{"formula": "delafossite CuGaO2", "sg": "R-3m", "xc": "DFT (r2SCAN)", "mass density [g/cm3]": 6.27, "energy above the convex hull of competing phases [meV/atom]": -14, "cohesive energy E_c [eV atom⁻¹]": 4.58, "expt.": "density 6.034 g/cm³ (X-ray)"}
{"formula": "CuPd7S8", "sg": "P-4", "xc": "DFT (r2SCAN)", "total magnetic moment per atom [μ_B/atom]": 0.00}
{"formula": "tetragonal TiGeSe", "sg": "P4/nmm", "xc": "r2SCAN+rVV10", "volume per atom [Å³/atom]": 16.9}
{"formula": "trigonal BiAlTe₂(101̄2) surface", "sg": "P3̄m1", "xc": "r2SCAN+rVV10", "remark": "perhaps lowered by a distortion", "surface energy [J m-2]": 0.25}
{"formula": "rhombohedral Rb₃LaIrO₆", "sg": "R3̄c", "xc": "DFT (r2SCAN)", "bulk elastic modulus [GPa]": 47}
{"formula": "chalcopyrite-type CuPN₂", "xc": "the study of doping limits (r2SCAN, against HSE06's band edges)", "p-type doping limit above the VBM [eV]": -1.36, "n-type dopability limit below the conduction-band minimum (CBM) [eV]": 2.32}
{"formula": "orthorhombic Fe₄SnSb₃", "sg": "Amm2", "xc": "a learned potential, on a structure that the potential relaxed and DFT didn't", "MLIP-relaxed volume (no DFT relaxation) [Å³/atom]": 19.79, "E_f (MLIP energy and geometry, not DFT-relaxed) [eV atom⁻¹]": 0.086, "ML-potential decomposition energy (negative if stable, structure relaxed by the potential and not by DFT) [meV/atom]": 124}
{"formula": "trigonal Tl₂Ir₂O₇(011̄1) surface", "sg": "P3₁21", "xc": "DFT (r2SCAN)", "surface energy [J m-2]": 1.31}
{"formula": "tetragonal Hf₂CuSi₂PSe", "sg": "P4/nmm", "xc": "r2SCAN+rVV10", "ΔH_f [eV atom⁻¹]": -0.91}
{"formula": "Fe14BeZn", "sg": "P4/mmm", "xc": "DFT (r2SCAN)", "elastic shear modulus [GPa]": 51, "elastic modulus (E) [GPa]": 138}
{"formula": "ZnBe2Se3", "sg": "Cc", "xc": "DFT (r2SCAN)", "total magnetic moment per atom [μ_B/atom]": 0.00}
{"formula": "orthorhombic PbHfO₄", "sg": "P2₁2₁2", "xc": "DFT (r2SCAN)", "volume per atom [Å³/atom]": 12.9}
{"formula": "Cs24PdTh12Se35", "sg": "Cm", "xc": "HSEsol", "total magnetic moment per atom [μ_B/atom]": 0.00}
{"formula": "orthorhombic In₄GaAs₅", "sg": "Imm2", "xc": "r2SCAN+rVV10", "total magnetic moment per atom [μ_B/atom]": 0.00}
{"formula": "Ca3Mg3TlIn2Si3SbAs2", "sg": "P31m", "xc": "hybrid DFT (HSE06)", "calculated direct band gap [eV]": 0.64}
{"formula": "hexagonal LaNiZn", "sg": "P6̄2m", "xc": "DFT (r2SCAN)", "bulk elastic modulus [GPa]": 74}
{"formula": "orthorhombic MnCo₃B₂", "sg": "Fmm2", "xc": "DFT (r2SCAN)", "ΔH_f [eV atom⁻¹]": -0.26}
{"formula": "ilmenite CdSnO₃", "xc": "DFT (r2SCAN)", "bulk elastic modulus [GPa]": 152, "expt.": "CdSnO3 (phase not stated): bulk modulus 185 GPa"}
{"formula": "hexagonal AlNb₂N₃", "sg": "P6₃/mmc", "xc": "DFT (r2SCAN)", "volume per atom [Å³/atom]": 9.9}
{"formula": "tetragonal Ag₂BeSiTe₄", "sg": "I4̄", "xc": "DFT (r2SCAN)", "mass density [g/cm3]": 5.64, "energy above the convex hull of competing phases [meV/atom]": -1, "cohesive energy E_c [eV atom⁻¹]": 3.11}
{"formula": "triclinic LiSr₈Cu₃(AsO₄)₇(SO₄)", "sg": "P1", "xc": "r2SCAN+U", "bulk elastic modulus [GPa]": 59}
{"formula": "tetragonal CsTa₈B₂Te₈", "sg": "P4/m", "xc": "DFT (r2SCAN)", "volume per atom [Å³/atom]": 26.7}
{"formula": "cubic Re₂FeNi₁₂Ir₈B₆(111) surface", "sg": "Fm3̄m", "xc": "DFT (r2SCAN)", "r2SCAN molecular adsorption energy of H₂O [eV]": -0.66}
{"formula": "hexagonal Mo₁₃N₂₄", "sg": "P6̄m2", "xc": "DFT (r2SCAN)", "mass density [g/cm3]": 7.47, "energy above the convex hull of competing phases [meV/atom]": 55, "cohesive energy E_c [eV atom⁻¹]": 5.48, "electronic DOS g(E_F) [per eV per atom]": 0.08}